Simulation summary

Calculations on A15 iron (-1.2% equibiaxial strain in (001)) with MACE-MPA-0 (machine-learned potential) yield an energy relative to the unstrained cell of 3.284 meV/atom and a mean in-plane stress, positive in tension of -3.785 GPa.
Calculations on cubic boron phosphide ([001]–[110] shear strain: +4.5%) with AM05 yield an energy relative to the unstrained cell of 13.75 meV/atom and a shear stress of 8.457 GPa.
Calculations on zinc aluminate spinel (under uniaxial strain of -0.75% in the [110] direction) with PET-OMAD-S (machine-learned potential) yield an energy relative to the unstrained cell of 0.479 meV/atom and a uniaxial stress, positive in tension of -2.149 GPa.
With DFT (r2SCAN), we obtain for wurtzite gallium phosphide in P6_3mc (+1.5% equibiaxial strain in (11-20)) an energy relative to the unstrained cell of 5.363 meV/atom and a mean in-plane stress, positive in tension of 2.890 GPa.
Calculations on trigonal AsIn4N3 in P3m1 (under uniaxial strain of -1.2% in the [0001] direction) with DFT (r2SCAN) yield an energy relative to the unstrained cell of 1.051 meV/atom and a uniaxial stress, positive in tension of -1.638 GPa.
Calculations on trigonal Hf2Se8SnZr in P3m1 ([11-20]–[0001] shear strain: +1.2%) with rVV10 yield an energy relative to the unstrained cell of 0.113 meV/atom and a shear stress of 0.116 GPa.
With PBEsol+D3(BJ), we obtain for RbKLi2Se2 in P4mm (+3% biaxial strain in the (110) plane) an energy relative to the unstrained cell of 8.327 meV/atom and a mean in-plane stress, positive in tension of 1.768 GPa.
With PET-MAD-S 1.6 (machine-learned potential), we obtain for hexagonal tungsten carbide in P-6m2 (+3% equibiaxial strain in (11-20)) an energy relative to the unstrained cell of 42.88 meV/atom and a mean in-plane stress, positive in tension of 21.42 GPa.
With PET-OMat-S (machine-learned potential), we obtain for Ruddlesden-Popper strontium orthotitanate ([110]–[001] shear strain: +2.4%) an energy relative to the unstrained cell of 1.821 meV/atom and a shear stress of 1.725 GPa.
With DFT (r2SCAN), we obtain for orthorhombic Hf3O8Pb in Immm (-1% equibiaxial strain in (001)) an energy relative to the unstrained cell of 4.324 meV/atom and a mean in-plane stress, positive in tension of -5.480 GPa.
Calculations on monoclinic Cd2Pb2S3Te in Pm (under uniaxial strain of +4.5% in the [010] direction) with DFT (r2SCAN) yield an energy relative to the unstrained cell of 6.237 meV/atom and a uniaxial stress, positive in tension of 1.434 GPa.
Calculations on tetragonal In2Te5 (diindium pentatelluride) in I4/m (-3% equibiaxial strain in (001)) with DFT-PBEsol yield an energy relative to the unstrained cell of 10.08 meV/atom and a mean in-plane stress, positive in tension of -1.839 GPa.